Calculated properties

HSE06+BSE gives Al5Ga3N8 (C222) a reflectance (589 nm) of 16.79 % and an index of refraction at 589 nm of 2.388.
GGA-PBEsol predicts that Ag4AuNi (P4/mmm, No. 123) has a reflectance (589 nm) of 71.73 %, an index of refraction at 589 nm of 1.604, an imaginary part of the refractive index at 589 nm of 3.989, an index of refraction at 193 nm of 0.990 and an imaginary part of the refractive index at 193 nm of 1.446.
GGA-PBEsol gives Zr6GeSi (P-6m2) a reflectance (589 nm) of 55.09 %, an index of refraction at 589 nm of 3.280, an imaginary part of the refractive index at 589 nm of 3.301, an index of refraction at 193 nm of 1.337 and an imaginary part of the refractive index at 193 nm of 2.785.
HSE predicts that ZnCd4O5 (R3m, No. 160) (under 8 GPa) has a reflectance (589 nm) of 15.97 %, an index of refraction at 589 nm of 2.130, an imaginary part of the refractive index at 589 nm of 0.586, an index of refraction at 193 nm of 1.862 and an imaginary part of the refractive index at 193 nm of 0.485.
TPSS gives Pd4Zr2HfAs4 (Pm, No. 6) a reflectance (589 nm) of 51.83 %, an index of refraction at 589 nm of 3.697, an imaginary part of the refractive index at 589 nm of 2.939, an index of refraction at 193 nm of 1.907 and an imaginary part of the refractive index at 193 nm of 2.028.
GGA-PBEsol gives Ni4Zr2HfAs4 (Pm, No. 6) (in the HfZr2Pd4As4 lattice) a reflectance (589 nm) of 49.23 %, an index of refraction at 589 nm of 3.318, an imaginary part of the refractive index at 589 nm of 2.738, an index of refraction at 193 nm of 1.817 and an imaginary part of the refractive index at 193 nm of 2.313.
SOGGA gives GaAs5 (Cc, No. 9) (under 6 GPa) a reflectance (589 nm) of 73.63 %, an index of refraction at 589 nm of 3.030, an imaginary part of the refractive index at 589 nm of 5.451, an index of refraction at 193 nm of 0.908 and an imaginary part of the refractive index at 193 nm of 2.390.
TASK predicts that Pt2Zr3Si4 (C2/m, No. 12) ((010) plane strained biaxially by +1.5%) has a reflectance (589 nm) of 53.23 %, an index of refraction at 589 nm of 3.454, an imaginary part of the refractive index at 589 nm of 3.115, an index of refraction at 193 nm of 2.012 and an imaginary part of the refractive index at 193 nm of 2.118.
BEEF-vdW predicts that Al6CuNiIr2 (Amm2, No. 38) (under 10 GPa) has a reflectance (589 nm) of 44.39 %, an index of refraction at 589 nm of 3.066, an imaginary part of the refractive index at 589 nm of 2.349, an index of refraction at 193 nm of 1.912 and an imaginary part of the refractive index at 193 nm of 2.416.
HSE06+BSE predicts that BiCu2SbS2F4 (Amm2, No. 38) has a reflectance (589 nm) of 19.66 % and an index of refraction at 589 nm of 2.593.
r²SCAN predicts that SnCrTh2N2As2 (P-4m2, No. 115) has a reflectance (589 nm) of 38.60 %, an index of refraction at 589 nm of 4.018, an imaginary part of the refractive index at 589 nm of 0.998, an index of refraction at 193 nm of 1.383 and an imaginary part of the refractive index at 193 nm of 2.232.
r²SCAN predicts that CrB-type niobium monoboride ((001) plane strained biaxially by +2.25%, remaining dimensions unchanged) has a reflectance (589 nm) of 51.94 %, an index of refraction at 589 nm of 3.156, an imaginary part of the refractive index at 589 nm of 2.999, an index of refraction at 193 nm of 1.971 and an imaginary part of the refractive index at 193 nm of 2.277.
r²SCAN gives Zn2AuGaSe4 (Amm2) a reflectance (589 nm) of 23.75 %, an index of refraction at 589 nm of 2.774, an imaginary part of the refractive index at 589 nm of 0.555, an index of refraction at 193 nm of 2.238 and an imaginary part of the refractive index at 193 nm of 2.030.
BEEF-vdW predicts that BaLaTi2N5 (P4/mmm) (+1.5% uniaxial strain along [001]) has a reflectance (589 nm) of 28.40 %, an index of refraction at 589 nm of 2.938, an imaginary part of the refractive index at 589 nm of 0.951, an index of refraction at 193 nm of 2.060 and an imaginary part of the refractive index at 193 nm of 1.237.
GGA-PBEsol gives Zn5Co4Fe (P4/mmm, No. 123) (remark: doubtful: it relaxed to a cell whose proportions differ from the given one's by over 8%) a reflectance (589 nm) of 60.03 %, an index of refraction at 589 nm of 2.199, an imaginary part of the refractive index at 589 nm of 3.432, an index of refraction at 193 nm of 1.357 and an imaginary part of the refractive index at 193 nm of 2.186.
MN12-L predicts that TaAu2Pd (Pmmn) has a reflectance (589 nm) of 47.19 %, an index of refraction at 589 nm of 3.763, an imaginary part of the refractive index at 589 nm of 2.411, an index of refraction at 193 nm of 1.447 and an imaginary part of the refractive index at 193 nm of 2.281.